Calculated properties

* bilayer of MoSSe (Se-Mo-S from the bottom) on WSe2 midway between AbA BaB and AbA CbC stacking, sites labeled bottom to top, uppercase for anions and lowercase for cations, strained to the same lattice parameter: RPA@PBEsol on r²SCAN+rVV10 geometries (remark: not checked against measurements; sensitive to the layer spacing, which this method didn't relax) energy difference ΔE with respect to the AbA BaB stacking order 24.66 meV per unit cell